1. Rh(211) with adsorbed cyclo-CCH2CH2CHCHCH2CH2CH: rev-vdW-DF2 closest C(ads)–Rh(surf) contact 1.97 Å, closest H(ads)–Rh(surf) contact 1.91 Å, longest C-C bond length in the adsorbate 1.54 Å, maximum C–H bond distance in the adsorbate 1.15 Å